Relaxed structures from a DFT study of C on As's site at the B core of the 30° Shockley partial in BAs (F-43m)

They can include metastable forms and reference structures, such as a clean host or a free molecule. Learned potentials proposed many of the starting structures, and made any amorphous part.

The defect in the dipole's cell (As287B288C, charge -1), relaxed in r2SCAN:
576
Lattice="18.0959 -16.6167 0.8433 17.1672 16.6167 -0.6945 0 0 13.5337" pbc="T T T"
As 10.551 7.963 -0.264
B 12.528 8.641 -0.168
B 24.258 8.635 -0.211
B 14.581 3.107 -0.055
As 14.529 5.179 -0.112
As 20.402 5.172 -0.09
B 16.486 5.865 -0.09
B 22.341 5.87 -0.133
As 16.466 7.937 -0.104
As 22.32 7.931 -0.147
B 18.422 8.622 -0.1
As 12.542 10.726 -0.148
As 18.425 10.694 -0.077
B 14.522 11.4 -0.086
B 20.378 11.38 -0.097
As 18.515 2.41 -0.015
B 20.451 3.104 -0.039
As 14.567 13.475 -0.02
As 20.401 13.452 -0.042
B 16.543 14.166 0.005
As 16.669 -0.352 0.09
As 22.626 -0.342 0.111
B 12.801 0.335 0.079
B 18.599 0.339 0.073
B 22.646 -2.403 0.231
As 10.907 -0.384 0.153
B 10.94 -2.47 0.257
B 24.668 0.276 0.317
As 24.711 -5.83 0.384
B 9.051 -5.303 0.401
As 9.053 -3.282 0.397
As 26.659 -2.923 0.443
As 7.09 -5.939 0.498
B 26.663 -5.068 0.493
B 5.175 -2.474 0.607
As 5.225 -0.371 0.741
B 28.704 -2.368 0.76
B 3.341 0.353 0.826
As 34.764 -0.356 0.97
B 32.845 0.35 1.013
As 3.543 2.437 1.006
As 28.762 -0.3 1.126
B 5.55 3.116 1.082
As 5.594 5.197 1.157
B 29.08 3.145 1.294
As 29.12 5.207 1.321
B 7.58 5.865 1.32
B 25.251 5.91 1.443
B 9.563 8.68 1.39
As 9.649 2.369 1.5
As 27.135 2.453 1.481
As 11.564 5.177 1.497
As 23.323 5.188 1.544
As 13.516 7.949 1.541
As 25.239 7.956 1.45
B 11.609 3.096 1.566
B 23.368 3.129 1.59
As 17.473 5.173 1.612
B 13.531 5.87 1.559
B 19.421 5.861 1.601
As 19.398 7.929 1.588
B 15.483 8.631 1.583
B 21.345 8.616 1.558
As 15.493 10.706 1.607
As 21.342 10.679 1.576
B 17.458 11.392 1.625
As 8.094 -0.562 1.748
B 21.533 0.337 1.735
As 15.579 2.413 1.664
As 21.444 2.413 1.65
B 17.524 3.102 1.663
As 17.496 13.467 1.685
B 19.455 14.161 1.676
B 17.744 -13.473 1.843
As 13.751 -0.36 1.806
As 19.605 -0.35 1.766
C 25.38 -0.276 1.803
B 9.905 0.316 1.811
B 15.682 0.341 1.773
As 15.784 -14.175 1.851
As 17.795 -11.4 1.905
B 19.76 -10.706 1.924
As 19.783 -8.627 1.95
B 15.859 -7.949 1.945
As 15.848 -5.88 1.934
B 17.795 -5.185 1.923
As 17.753 -3.114 1.875
B 13.839 -2.432 1.887
B 19.696 -2.421 1.872
B 25.557 -1.968 1.933
B 13.899 -10.712 1.956
As 13.912 -8.646 1.975
B 21.751 -7.929 1.993
As 21.753 -5.842 1.976
B 11.945 -5.211 1.991
B 23.724 -5.117 2.036
As 11.915 -3.143 1.951
As 23.691 -3.013 1.955
As 25.694 -8.648 2.14
B 10.022 -7.983 2.077
As 10.015 -5.934 2.085
B 8.069 -2.569 2.079
As 27.67 -5.829 2.208
B 6.118 -5.256 2.214
As 6.129 -3.203 2.25
B 26.845 0.434 2.162
B 29.66 -5.183 2.374
As 29.694 -3.104 2.443
B 6.346 0.319 2.41
B 31.698 -2.439 2.519
As 2.379 -0.361 2.5
B 0.46 0.349 2.546
As 31.861 -0.352 2.678
B 29.967 0.348 2.741
As 6.554 2.389 2.767
As 30.064 2.443 2.921
B 28.163 5.915 3.032
B 24.502 0.255 3.144
B 8.577 3.034 3.094
B 26.203 3.278 3.123
As 8.578 5.146 3.058
As 26.207 5.278 3.127
As 10.551 7.964 3.117
As 24.349 2.403 3.246
B 10.553 5.863 3.151
B 22.348 5.868 3.246
As 22.323 7.93 3.238
B 12.527 8.644 3.217
B 24.267 8.623 3.172
As 12.539 10.73 3.237
As 12.622 2.405 3.308
B 14.576 3.104 3.331
B 20.458 3.102 3.337
As 14.526 5.177 3.272
As 20.408 5.171 3.292
B 16.484 5.864 3.294
As 16.466 7.937 3.279
B 18.423 8.623 3.284
As 18.428 10.696 3.305
B 14.518 11.403 3.3
B 20.383 11.383 3.286
As 20.416 13.457 3.338
As 22.537 -0.337 3.422
B 18.621 0.34 3.449
As 18.522 2.411 3.365
As 14.558 13.479 3.367
B 16.533 14.167 3.393
As 18.697 -14.176 3.522
B 20.674 -13.474 3.548
As 16.687 -0.351 3.471
B 12.743 0.335 3.484
B 14.835 -13.47 3.569
As 14.872 -11.402 3.625
As 20.731 -11.4 3.616
B 16.823 -10.708 3.607
As 16.839 -8.637 3.632
B 18.794 -7.944 3.636
As 18.786 -5.873 3.624
B 14.868 -5.19 3.626
B 20.739 -5.178 3.646
As 14.829 -3.121 3.581
As 20.699 -3.108 3.589
B 10.926 -2.458 3.644
B 16.764 -2.423 3.555
B 22.639 -2.4 3.603
As 10.811 -0.392 3.558
B 22.709 -10.715 3.678
As 11.002 -8.657 3.743
As 22.735 -8.628 3.7
B 12.941 -7.954 3.679
As 12.93 -5.892 3.671
B 24.708 -7.933 3.795
As 24.719 -5.829 3.758
B 9.027 -5.24 3.79
B 26.685 -5.089 3.839
As 9.015 -3.172 3.789
As 26.698 -2.958 3.766
As 7.089 -5.936 3.882
B 5.205 -2.478 3.988
B 27.155 0.523 3.975
B 28.729 -2.384 4.136
As 5.339 -0.39 4.099
B 3.411 0.343 4.18
As 34.733 -0.354 4.371
As 28.945 -0.313 4.389
B 32.804 0.35 4.416
As 3.556 2.431 4.38
B 5.556 3.11 4.454
As 5.598 5.194 4.534
B 29.117 3.179 4.64
As 27.195 2.488 4.7
As 29.136 5.227 4.692
B 7.582 5.863 4.7
B 9.563 8.68 4.772
As 9.622 2.359 4.89
As 11.558 5.171 4.881
As 23.33 5.169 4.924
B 13.528 5.865 4.943
B 25.253 5.905 4.851
As 13.516 7.945 4.923
As 25.239 7.953 4.852
B 21.344 8.614 4.941
As 25.497 -0.31 4.986
As 15.583 2.413 5.045
As 21.444 2.412 5.035
B 11.596 3.087 4.951
B 17.528 3.102 5.044
B 23.375 3.09 4.956
As 17.475 5.172 4.994
B 19.422 5.86 4.983
As 19.398 7.927 4.971
B 15.484 8.628 4.966
As 15.495 10.704 4.988
As 21.339 10.676 4.961
B 17.46 11.391 5.006
B 15.694 0.341 5.143
B 21.558 0.345 5.118
As 17.5 13.466 5.063
B 19.461 14.16 5.054
As 15.773 -14.175 5.24
B 17.737 -13.474 5.231
As 13.769 -0.359 5.17
As 19.618 -0.35 5.155
B 9.798 0.303 5.249
As 17.79 -11.402 5.29
B 13.909 -10.701 5.335
B 19.754 -10.709 5.308
As 19.777 -8.633 5.333
B 15.863 -7.945 5.329
As 15.85 -5.877 5.319
B 17.797 -5.183 5.307
As 11.918 -3.145 5.327
As 17.755 -3.112 5.26
As 23.687 -3.077 5.339
B 13.843 -2.432 5.265
B 19.699 -2.421 5.257
As 13.917 -8.639 5.358
B 10.023 -7.986 5.449
B 21.743 -7.942 5.376
As 10.017 -5.937 5.449
As 21.742 -5.862 5.356
B 11.947 -5.213 5.368
B 23.707 -5.159 5.416
B 25.657 -2.347 5.391
As 25.694 -8.649 5.521
B 8.043 -2.563 5.547
As 27.669 -5.828 5.587
B 6.113 -5.262 5.601
As 6.115 -3.212 5.649
B 29.656 -5.178 5.763
As 29.691 -3.093 5.84
B 31.687 -2.432 5.915
As 8.034 -0.558 5.911
As 2.408 -0.361 5.858
B 0.488 0.35 5.907
B 6.232 0.337 5.851
As 31.788 -0.34 6.098
B 29.832 0.384 6.178
As 6.527 2.401 6.162
As 30.02 2.462 6.312
As 8.572 5.147 6.443
B 28.171 5.903 6.415
B 8.566 3.039 6.481
B 26.269 3.101 6.505
As 26.241 5.187 6.506
B 10.552 5.861 6.535
As 10.551 7.961 6.499
B 22.347 5.857 6.625
As 22.323 7.923 6.617
B 12.529 8.64 6.598
B 24.26 8.631 6.554
As 12.544 10.724 6.617
B 24.509 0.367 6.733
As 12.631 2.407 6.687
As 18.52 2.41 6.749
As 24.35 2.424 6.654
B 14.583 3.106 6.713
B 20.456 3.101 6.721
As 14.529 5.179 6.655
As 20.406 5.169 6.675
B 16.487 5.864 6.677
As 16.466 7.937 6.663
B 18.423 8.621 6.668
As 18.425 10.694 6.689
B 14.522 11.4 6.68
B 20.378 11.379 6.671
As 14.57 13.476 6.745
As 20.401 13.452 6.725
As 22.565 -0.34 6.825
B 12.803 0.335 6.847
B 18.615 0.339 6.832
B 16.545 14.167 6.771
As 18.706 -14.176 6.9
B 20.681 -13.478 6.925
B 16.761 -2.423 6.939
As 10.908 -0.384 6.921
As 16.678 -0.352 6.855
B 14.816 -13.473 6.957
As 14.866 -11.402 7.011
As 20.733 -11.403 6.996
B 16.821 -10.71 6.992
As 16.839 -8.637 7.016
B 18.794 -7.945 7.02
As 18.787 -5.872 7.007
B 14.865 -5.19 7.01
B 20.743 -5.18 7.029
As 14.825 -3.12 6.965
As 20.706 -3.107 6.971
B 10.94 -2.471 7.024
B 22.661 -2.409 6.99
B 22.71 -10.722 7.06
As 10.997 -8.657 7.127
As 22.733 -8.636 7.083
B 12.939 -7.956 7.063
As 12.925 -5.892 7.055
As 24.71 -5.847 7.146
B 24.706 -7.945 7.18
B 9.052 -5.304 7.168
B 26.684 -5.123 7.241
As 9.053 -3.283 7.164
As 26.686 -3.015 7.191
As 7.09 -5.941 7.264
B 5.175 -2.474 7.373
B 28.707 -2.375 7.538
As 5.223 -0.371 7.507
B 3.339 0.353 7.591
As 34.767 -0.355 7.731
B 32.849 0.352 7.774
As 3.542 2.437 7.772
B 5.549 3.115 7.849
As 28.848 -0.296 7.915
As 5.593 5.195 7.924
B 29.11 3.181 8.061
As 29.135 5.229 8.089
B 7.579 5.862 8.087
B 25.255 5.904 8.21
As 25.24 7.953 8.217
B 9.566 8.669 8.159
As 9.648 2.369 8.267
As 27.178 2.514 8.256
B 11.608 3.097 8.333
As 11.563 5.179 8.264
As 23.327 5.181 8.311
B 13.531 5.869 8.326
As 13.516 7.948 8.307
B 15.483 8.63 8.35
B 21.348 8.61 8.324
As 21.344 10.676 8.342
As 15.583 2.412 8.431
As 21.443 2.414 8.419
B 17.529 3.1 8.43
B 23.369 3.114 8.358
As 17.476 5.171 8.379
B 19.425 5.858 8.368
As 19.4 7.926 8.355
As 15.493 10.706 8.374
B 17.458 11.392 8.391
B 19.455 14.161 8.443
As 8.093 -0.563 8.515
As 19.614 -0.35 8.536
As 25.398 -0.299 8.544
B 15.691 0.342 8.54
B 21.548 0.344 8.509
As 17.497 13.467 8.452
As 15.785 -14.174 8.616
B 17.744 -13.474 8.608
As 17.757 -3.113 8.642
B 19.703 -2.421 8.64
As 13.756 -0.36 8.572
B 9.904 0.316 8.578
As 17.794 -11.402 8.672
B 13.91 -10.7 8.723
B 19.757 -10.711 8.69
As 13.918 -8.638 8.742
As 19.777 -8.635 8.716
B 15.864 -7.945 8.712
As 15.851 -5.877 8.701
As 21.738 -5.867 8.742
B 17.798 -5.183 8.69
As 11.915 -3.143 8.717
As 23.671 -3.089 8.735
B 13.841 -2.432 8.654
B 10.023 -7.984 8.844
B 21.742 -7.946 8.759
B 11.946 -5.211 8.758
B 23.701 -5.169 8.804
B 8.069 -2.57 8.846
B 25.626 -2.359 8.796
As 25.694 -8.654 8.907
As 10.016 -5.934 8.852
As 27.676 -5.849 8.977
B 6.119 -5.257 8.98
As 6.129 -3.203 9.016
B 27.168 0.563 8.952
B 29.664 -5.191 9.141
As 29.705 -3.111 9.213
B 6.344 0.319 9.177
B 31.709 -2.441 9.289
As 2.38 -0.36 9.266
B 0.46 0.35 9.313
As 31.902 -0.355 9.454
B 30.027 0.347 9.531
As 6.553 2.389 9.534
As 30.077 2.45 9.693
As 8.577 5.146 9.826
B 28.167 5.918 9.803
B 8.577 3.034 9.861
B 26.21 3.28 9.911
As 26.207 5.283 9.901
B 10.553 5.864 9.922
As 10.55 7.966 9.89
B 24.267 8.622 9.938
As 14.527 5.177 10.039
B 22.352 5.857 10.021
As 16.466 7.936 10.046
As 22.326 7.924 10.006
B 12.528 8.642 9.984
B 18.423 8.622 10.05
As 12.54 10.726 10.006
As 12.622 2.405 10.074
As 18.526 2.41 10.136
As 24.332 2.447 10.063
B 14.577 3.103 10.098
B 20.463 3.1 10.112
As 20.41 5.168 10.062
B 16.485 5.863 10.06
As 18.428 10.695 10.071
B 14.519 11.4 10.068
B 20.384 11.382 10.052
As 14.563 13.476 10.138
As 20.416 13.456 10.104
As 16.695 -0.351 10.241
As 22.498 -0.336 10.249
B 12.744 0.335 10.249
B 18.634 0.34 10.225
B 24.386 0.366 10.22
B 16.538 14.167 10.161
As 18.697 -14.176 10.289
B 14.844 -13.466 10.338
B 20.674 -13.476 10.315
As 14.83 -3.12 10.348
B 16.766 -2.423 10.322
As 10.811 -0.392 10.324
As 14.877 -11.398 10.394
As 20.73 -11.402 10.383
B 16.827 -10.707 10.375
B 22.707 -10.719 10.446
As 16.841 -8.636 10.399
B 12.943 -7.952 10.447
B 18.795 -7.944 10.404
As 12.931 -5.89 10.438
As 18.785 -5.872 10.392
B 14.87 -5.189 10.393
B 20.74 -5.182 10.414
As 20.7 -3.11 10.36
B 10.926 -2.458 10.411
B 22.65 -2.406 10.386
As 11.003 -8.655 10.512
As 22.732 -8.634 10.468
As 24.713 -5.846 10.532
B 24.706 -7.943 10.565
As 7.089 -5.937 10.648
B 9.027 -5.24 10.557
B 26.689 -5.126 10.62
As 9.015 -3.173 10.556
As 26.701 -3.023 10.566
B 5.205 -2.478 10.754
B 27.232 0.554 10.779
B 28.737 -2.392 10.897
As 5.339 -0.39 10.866
B 3.41 0.343 10.948
As 34.744 -0.355 11.144
As 3.556 2.431 11.148
As 28.994 -0.321 11.173
B 32.822 0.349 11.194
B 5.556 3.11 11.222
As 5.598 5.194 11.303
B 29.13 3.187 11.414
As 27.211 2.508 11.492
As 29.142 5.232 11.464
B 7.582 5.864 11.47
As 11.558 5.171 11.649
B 25.251 5.91 11.625
As 25.238 7.957 11.621
B 9.56 8.687 11.551
As 9.622 2.359 11.657
B 11.596 3.087 11.718
As 23.329 5.172 11.716
B 13.528 5.865 11.71
As 13.516 7.945 11.691
As 19.398 7.927 11.737
B 15.484 8.628 11.733
B 21.344 8.614 11.707
As 21.339 10.676 11.727
As 15.583 2.413 11.811
As 21.445 2.411 11.819
B 17.527 3.102 11.812
B 23.374 3.092 11.776
As 17.475 5.173 11.761
B 19.422 5.86 11.751
As 15.495 10.703 11.756
B 17.46 11.39 11.773
As 17.501 13.465 11.832
B 19.462 14.16 11.821
As 13.768 -0.359 11.936
As 25.56 -0.274 11.884
B 15.693 0.341 11.91
B 21.56 0.344 11.942
As 15.778 -14.176 12.011
B 17.74 -13.474 12
As 17.754 -3.112 12.027
B 13.843 -2.432 12.032
B 19.697 -2.421 12.029
As 19.619 -0.35 11.95
B 9.798 0.303 12.015
As 17.791 -11.401 12.058
B 13.914 -10.697 12.104
B 19.755 -10.708 12.076
As 13.92 -8.636 12.126
As 19.778 -8.632 12.101
B 15.864 -7.943 12.096
B 21.744 -7.94 12.144
As 15.851 -5.876 12.086
As 21.743 -5.86 12.126
B 11.947 -5.212 12.135
B 17.797 -5.183 12.076
As 11.918 -3.144 12.093
As 23.686 -3.07 12.119
B 10.022 -7.985 12.218
As 10.017 -5.936 12.216
B 23.708 -5.154 12.186
B 25.66 -2.337 12.156
As 25.694 -8.648 12.293
B 8.043 -2.562 12.313
As 27.663 -5.816 12.377
B 6.113 -5.262 12.368
As 6.115 -3.212 12.416
B 29.656 -5.18 12.531
As 29.689 -3.101 12.609
As 2.41 -0.361 12.629
B 6.232 0.337 12.618
B 31.688 -2.435 12.681
As 8.034 -0.558 12.677
B 0.492 0.35 12.68
As 31.796 -0.345 12.873
As 6.527 2.401 12.929
B 29.84 0.366 12.963
As 30.021 2.449 13.086
B 8.567 3.039 13.249
As 8.573 5.147 13.211
B 28.168 5.903 13.184
B 26.262 3.117 13.287
As 26.238 5.192 13.276
B 10.551 5.862 13.303
As 12.631 2.406 13.454
As 24.372 2.38 13.477
As 18.708 -14.175 13.669
B 14.815 -13.477 13.727
B 20.683 -13.476 13.694
As 14.823 -3.121 13.732
As 20.701 -3.104 13.737
B 16.758 -2.424 13.706
As 14.865 -11.405 13.779
As 20.735 -11.401 13.764
B 16.82 -10.71 13.76
B 22.711 -10.718 13.828
As 16.839 -8.638 13.783
B 12.938 -7.956 13.83
B 18.794 -7.944 13.788
As 12.925 -5.892 13.822
As 18.787 -5.871 13.776
B 14.864 -5.19 13.777
B 20.743 -5.175 13.797
As 10.997 -8.657 13.895
As 22.735 -8.63 13.851
B 24.707 -7.934 13.95
